compound	symmetry	theory	result	measured
NbOSe	Cmmm	SevenNet-0 (machine-learned potential)	Voigt–Reuss–Hill shear modulus 45.68 GPa; modulus of elasticity (Hill average) 122.4 GPa	-
Ga2S2Se2Zn	C2	SevenNet-l3i5 (machine-learned potential)	Voigt–Reuss–Hill shear modulus 22.24 GPa; modulus of elasticity (Hill average) 56.28 GPa; Hill-averaged Poisson ratio 0.266; speed of sound (longitudinal, polycrystalline) 4.009 km s⁻¹; S-wave velocity of the polycrystalline material 2.265 km s⁻¹; Debye characteristic temperature from elastic data 262.4 K	-
N8Nb7Ti	Cmmm	PET-OMAD-S (machine-learned potential)	Voigt–Reuss–Hill shear modulus 134.4 GPa; modulus of elasticity (Hill average) 351.8 GPa; Hill-averaged Poisson ratio 0.309; speed of sound (longitudinal, polycrystalline) 7.742 km s⁻¹; S-wave velocity of the polycrystalline material 4.071 km s⁻¹; Debye characteristic temperature from elastic data 621.5 K	-
CSi	R-3m	PET-OMAD-S (machine-learned potential)	Voigt–Reuss–Hill shear modulus 154.1 GPa; modulus of elasticity (Hill average) 366.2 GPa; C11 451.6 GPa; C12 93.71 GPa; C13 38.06 GPa; C33 518.5 GPa	CSi (alpha, P63mc): shear modulus 180 GPa (ceramic, 298 K, sintered, nearly fully dense, B and C sintering aids); CSi (phase not stated): Young's modulus 450 GPa (approximate)